DFT results

[RPBE] copper (Cu) in #225, compressive loading in the [110] direction, uniaxial stress state (remark: past the first instability in r2SCAN): true compressive stress at 20% compression = 109.6 GPa, true compressive stress at 22% compression = 138.4 GPa, true compressive stress at 24% compression = 173.4 GPa, true compressive stress at 26% compression = 215.4 GPa, true compressive stress at 28% compression = 266.1 GPa, true compressive stress at 30% compression = 326.7 GPa
[DFT (r2SCAN)] InP in F-43m, in compression along [100], other stresses relaxed: true compressive stress at 12% compression = 5.12 GPa, true compressive stress at 14% compression = 5.61 GPa, true compressive stress at 16% compression = 6.01 GPa, true compressive stress at 18% compression = 6.39 GPa, true compressive stress at 20% compression = 6.69 GPa, true compressive stress at 22% compression = 6.93 GPa
[DFT (PBEsol)] cobalt disilicide (CoSi2) in #225, fluorite structure, uniaxial compression along [111], other stress components relaxed (remark: past the first instability in r2SCAN): true compressive stress at 20% compression = 56.6 GPa
[RPBE] Ta in Im-3m, in compression along [100], other stresses relaxed: true compressive stress at 0.8% compression = 1.03 GPa, true compressive stress at 2% compression = 2.69 GPa, true compressive stress at 4% compression = 5.40 GPa, true compressive stress at 5% compression = 6.48 GPa, true compressive stress at 5.5% compression = 6.79 GPa, true compressive stress at 6% compression = 6.80 GPa
[RPBE] gallium monoarsenide (GaAs) in #216, compressive loading in the [100] direction, uniaxial stress state: true compressive stress at 0.8% compression = 0.58 GPa, true compressive stress at 2% compression = 1.40 GPa, true compressive stress at 4% compression = 2.73 GPa, true compressive stress at 6% compression = 3.94 GPa, true compressive stress at 8% compression = 5.05 GPa, true compressive stress at 10% compression = 5.95 GPa
[RPBE] molybdenum (Mo) in #229, compressive loading in the [100] direction, uniaxial stress state: true compressive stress at 0.8% compression = 2.99 GPa, true compressive stress at 2% compression = 7.81 GPa, true compressive stress at 4% compression = 16.2 GPa, true compressive stress at 6% compression = 24.8 GPa, true compressive stress at 8% compression = 32.4 GPa, true compressive stress at 10% compression = 36.4 GPa
[DFT (PBEsol)] elemental ruthenium (Ru) in #194, compressive loading in the [0001] direction, uniaxial stress state: true compressive stress at 12% compression = 72.9 GPa, true compressive stress at 14% compression = 75.8 GPa, true compressive stress at 15.1% compression = 77.7 GPa, true compressive stress at 16% compression = 76.4 GPa, true compressive stress at 16.2% compression = 74.8 GPa, true compressive stress at 16.5% compression = 72.8 GPa
[DFT (PBEsol)] C in Fd-3m, in compression along [110], other stresses relaxed: true compressive stress at 12% compression = 199.6 GPa, true compressive stress at 14% compression = 247.0 GPa, true compressive stress at 16% compression = 299.6 GPa, true compressive stress at 18% compression = 355.7 GPa, true compressive stress at 20% compression = 408.7 GPa, true compressive stress at 22% compression = 438.8 GPa
[DFT (PBEsol)] TaN in P-6m2, WC-type structure, in compression along [10-10], other stresses relaxed: true compressive stress at 18% compression = 93.7 GPa
[DFT (PBEsol)] germanium (Ge) in #227, compressive loading in the [100] direction, uniaxial stress state: true compressive stress at 12% compression = 7.26 GPa, true compressive stress at 14% compression = 7.47 GPa, true compressive stress at 16% compression = 7.49 GPa, true compressive stress at 18% compression = 7.38 GPa, true compressive stress at 20% compression = 7.01 GPa
[DFT (PBEsol)] aluminium (Al) in #225, compressive loading in the [100] direction, uniaxial stress state: true compressive stress at 0.8% compression = 0.60 GPa, true compressive stress at 2% compression = 1.54 GPa, true compressive stress at 4% compression = 3.22 GPa, true compressive stress at 6% compression = 4.87 GPa, true compressive stress at 8% compression = 6.47 GPa, true compressive stress at 10% compression = 7.92 GPa
[RPBE] lithium metaniobate (LiNbO3) in #161, LiNbO3-type crystal, [2-1-10] compressive loading, cell otherwise free to relax: true compressive stress at 0.8% compression = 1.06 GPa, true compressive stress at 2% compression = 2.70 GPa, true compressive stress at 4% compression = 5.73 GPa, true compressive stress at 6% compression = 8.74 GPa, true compressive stress at 8% compression = 11.3 GPa, true compressive stress at 10% compression = 13.0 GPa
[RPBE] metallic rhodium (Rh) in #225, compressive loading in the [100] direction, uniaxial stress state: true compressive stress at 0.8% compression = 2.33 GPa, true compressive stress at 2% compression = 5.87 GPa, true compressive stress at 4% compression = 11.7 GPa, true compressive stress at 6% compression = 17.2 GPa, true compressive stress at 8% compression = 22.2 GPa, true compressive stress at 10% compression = 26.2 GPa
[DFT (r2SCAN)] iridium (Ir) in #225, compressive loading in the [110] direction, uniaxial stress state (remark: past the first instability in r2SCAN): true compressive stress at 19% compression = 177.2 GPa, true compressive stress at 20% compression = 191.8 GPa, true compressive stress at 22% compression = 235.4 GPa
[DFT (PBEsol)] gallia (Ga2O3) in #12, β-Ga₂O₃-type cell with a longest and b shortest, β = 104°, compressive strain applied along [010], otherwise stress-free (remark: past the first instability in r2SCAN): true compressive stress at 12% compression = 43.6 GPa, true compressive stress at 14% compression = 53.8 GPa, true compressive stress at 16% compression = 65.2 GPa, true compressive stress at 18% compression = 78.0 GPa, true compressive stress at 20% compression = 93.0 GPa, true compressive stress at 22% compression = 109.9 GPa
[DFT (PBEsol)] hafnium dioxide (HfO2) in #14, baddeleyite phase, a < b < c, β = 100°, uniaxial compression along [001], all other stress components relaxed (remark: the structure may change to another form before the highest stress; past the first instability in r2SCAN): true compressive stress at 20% compression = 47.9 GPa, true compressive stress at 22% compression = 63.0 GPa, true compressive stress at 24% compression = 72.5 GPa, true compressive stress at 25% compression = 73.4 GPa, true compressive stress at 26% compression = 72.1 GPa, true compressive stress at 27% compression = 73.5 GPa